Computed values

Calculations on the neutral Ti_As defect (next to 3 Ti and 3 Zr) in TiZr3Sb2As2 in P3m1 (32-atom cell) with DFT-PBEsol yield a density of states within about 0.4 eV of the Fermi energy of 0.547 states/eV per atom.
With r²SCAN+D3(BJ)-ATM+SOC, we obtain for the As_Se defect (site 9 of 10) in Sn2Ti2TaSe10 in P3m1 (1 in 30) a density of states within about 0.4 eV of the Fermi energy of 0.347 states/eV per atom.
With DFT-PBEsol, we obtain for the neutral Ta_Nb defect (next to 3 Nb and 5 Ta) in Nb8Ta3 in C2/m (33-atom cell) a density of states within about 0.4 eV of the Fermi energy of 1.369 states/eV per atom.
Calculations on the neutral Te_i defect in Ta2ZrHfTe8 in P-3m1 (36-atom cell) with vdW-DF (remark: doubtful: the cells may differ in a second way, such as a distortion that only some of them made, so their differences needn't come from the stated change) yield a density of states within about 0.4 eV of the Fermi energy of 0.434 states/eV per atom.